Crystal  Symmetry  System  Method  Remark  Lowest stable charge state [e]
monoclinic Al7GaN8  Cm, no. 8  Mo_Al, chemically ordered alloy, 4b site, 4 N neighbors, mean bond length 1.89 Å  HSE  a charge may not be stable  -2
hawleyite (CdS)  -  C_S  r²SCAN with HSE06 band edges  a further charge may be stable; a charge may not be stable  -2
2H-Se2W  -  Mn_W  HSE  a charge may not be stable; this method missed its lab check  -2
ferroelectric LiNbO3  R3c, no. 161  As_i  r²SCAN with HSE06 band edges  a lower state may be missing; a charge may not be stable; a further charge may be stable  -1
tetragonal O4SiZr  I41/amd, no. 141  P_Zr  DD-RSH-CAM  the carriers may be the host's own; a charge may not be stable; this method missed its lab check  -3
BN  F-43m  interstitial Zn  DD-RSH-CAM  a lower state may be missing; the guest may have taken a host atom's site; a further charge may be stable; this method missed its lab check  -2
Al7BN8  Cm  Y on Al's site, an ordered alloy, on the 4b site with 4 N neighbours at a mean 1.90 Å  HSE  the carriers may be the host's own; a further charge may be stable  -2
tetragonal rutile O2Sn  -  As_O  HSE  a further charge may be stable; a lower state may be missing; not checked against measurements  0.00